First-principles data

Crystal; Symmetry; System; Method; Remark; Result
MeCp overlayer on Rh(100); -; supercell area of 1.16 nm²; rev-vdW-DF2; -; "work function at an adsorbate density of 0.9 nm⁻² 4.54 eV; mean atoms-in-molecules (Bader) net charge per adsorbate at 0.9 per square nanometre -0.16 e; work function at an adsorbate density of 1.7 nm⁻² 4.02 eV; mean atoms-in-molecules (Bader) net charge per adsorbate at 1.7 per square nanometre -0.24 e; work function at an adsorbate density of 2.6 nm⁻² 3.79 eV; mean atoms-in-molecules (Bader) net charge per adsorbate at 2.6 per square nanometre -0.30 e"
AlCl adlayer on the Al-terminated NiAl(100) surface; -; supercell area of 1.0 nm²; rev-vdW-DF2; "at best metastable in rev-vdW-DF2; a forced packing, past saturation"; "work function at an adsorbate density of 12.1 nm⁻² 4.94 eV; mean atoms-in-molecules (Bader) net charge per adsorbate at 12.1 per square nanometre -0.05 e"
an adlayer of SiH on Si/Ti-terminated Ti5Si3(0001); -; 1.44 nm² cell; rev-vdW-DF2; -; "work function at an adsorbate density of 12.5 nm⁻² 4.39 eV; mean atoms-in-molecules (Bader) net charge per adsorbate at 12.5 per square nanometre -0.22 e; work function at an adsorbate density of 14.6 nm⁻² 4.34 eV; mean atoms-in-molecules (Bader) net charge per adsorbate at 14.6 per square nanometre -0.18 e"
clean Ru(10-10) surface after uptake of 1.1 Br atoms/nm²; -; 0.92 nm² supercell; rev-vdW-DF2//r2SCAN+rVV10; "r2SCAN+rVV10 missed its lab check on level shifts; r2SCAN+rVV10's magnetism here may be an artefact"; "work function (WF) 5.09 eV; modification-induced work function change, ΔΦ 0.08 eV"
CH₃ overlayer on Al-terminated D023-ZrAl₃(110); -; supercell area of 1.47 nm²; rev-vdW-DF2; "the surface itself rearranges; at best metastable in rev-vdW-DF2"; "work function at an adsorbate density of 10.9 nm⁻² 4.26 eV; mean atoms-in-molecules (Bader) net charge per adsorbate at 10.9 per square nanometre -0.74 e"
TaN; P-6m2; free-standing 1.34 nm diameter [0001] nanowire, 38 atoms per repeat, as Ta19N19; RPBE on rescaled r2SCAN geometries; this method missed its lab check on elements' work functions; WF 4.53 eV
surface-bound CH₃ on the (100) facet of iridium; -; supercell area of 1.19 nm²; rev-vdW-DF2; "at best metastable in rev-vdW-DF2; a forced packing, past saturation; lies above a mixture of thinner and denser layers in rev-vdW-DF2"; "work function at an adsorbate density of 12.6 nm⁻² 4.58 eV; mean atoms-in-molecules (Bader) net charge per adsorbate at 12.6 per square nanometre -0.13 e"
initially bare Ag(111), after adsorbing 4.6 H per nm²; -; 0.86 nm² cell; r2SCAN+rVV10; this method missed its lab check on level shifts; "work function (WF) 4.65 eV; modification-induced work function change, ΔΦ 0.14 eV"
clean Pd(111) surface after uptake of 5.1 Cl atoms/nm²; -; 0.79 nm² supercell; rev-vdW-DF2//r2SCAN+rVV10; "its electronic state is in doubt; r2SCAN+rVV10 missed its lab check on level shifts; r2SCAN+rVV10's magnetism here may be an artefact"; "work function (WF) 5.77 eV; modification-induced work function change, ΔΦ 0.27 eV"
palladium monosilicide (PdSi); Pnma; unsupported nanowire of diameter 0.99 nm with its axis along [010], made, 18-atom Pd₉Si₉ repeat unit; PBEsol on rescaled r2SCAN geometries; this method missed its lab check on elements' work functions; WF 4.63 eV
initially bare Nb(110), after adsorbing 26.1 O per nm²; -; 0.92 nm² cell; rev-vdW-DF2//r2SCAN+rVV10; "a rebuilt layer, which a real surface needn't reach; r2SCAN+rVV10 missed its lab check on level shifts"; "work function (WF) 4.90 eV; modification-induced work function change, ΔΦ 0.18 eV"
CN/θ-CuAl₂(101) (Al/Cu-terminated); -; supercell area of 1.41 nm²; rev-vdW-DF2; -; "work function at an adsorbate density of 0.7 nm⁻² 4.74 eV; mean atoms-in-molecules (Bader) net charge per adsorbate at 0.7 per square nanometre -0.89 e"
rhenium (Re); P6₃/mmc; self-supporting film (orientation (0001), thickness 0.67 nm), 3-layer slab; PBEsol on rescaled r2SCAN geometries; this method missed its lab check on elements' work functions; WF 5.15 eV
rearranged form of bare C54-TiSi₂(001), after adsorbing 0.6 I per nm²; -; 1.57 nm² supercell; rev-vdW-DF2//r2SCAN+rVV10; -; "work function (WF) 4.65 eV; modification-induced work function change, ΔΦ 0.06 eV"
Al₂Sc; Fd-3m; unsupported nanowire of diameter 0.62 nm with its axis along [110], made, 9-atom Al₆Sc₃ repeat unit; RPBE on rescaled r2SCAN geometries; this method missed its lab check on elements' work functions; WF 3.47 eV
initially bare ZrN(100), after adsorbing 14.3 F per nm²; -; 0.84 nm² cell; r2SCAN+rVV10; "a rebuilt layer, which a real surface needn't reach; the slab may be too thin"; "work function (WF) 5.92 eV; modification-induced work function change, ΔΦ 3.63 eV"
cobalt monosilicide (CoSi); P2₁3; self-supporting film (orientation (111), thickness 0.76 nm), top surface Co-terminated (cut 0.71 Å above the next Si layer), bottom surface different, 12 atomic layers, ordered O coverage of 3 nm⁻² on the top surface only; RPBE on rescaled r2SCAN geometries; this method missed its lab check on elements' work functions; WF (avg. of top and bottom faces) 4.83 eV